| Crystal | Space group | System | Functional | Remark | ΔHf [eV per atom] |
|---|---|---|---|---|---|
| PbBi4S7 | No. 8 | - | rev-vdW-DF2 | - | -0.49 |
| BaYPd4 | No. 216 | - | RPA@r2SCAN | - | -0.61 |
| Co3Ni3In2 | No. 160 | - | PET-OMat-S (machine-learned potential) | - | 0.12 |
| TiNb | No. 25 | - | PET-OMat-S (machine-learned potential) | - | 0.05 |
| MnFe4Pt2Ni | No. 10 | P2/m ordering | MACE-MPA-0 (machine-learned potential) | - | -0.11 |
| TaV2Cr4Mo | No. 47 | - | MACE-MPA-0 (machine-learned potential) | - | 0.02 |
| HfSnPt2Te8 | No. 10 | - | rSCAN | doubtful: it includes the strain energy of another functional's geometry | -0.43 |
| Y2AuCu | No. 26 | - | BLYP | doubtful: it includes the strain energy of another functional's geometry | -0.65 |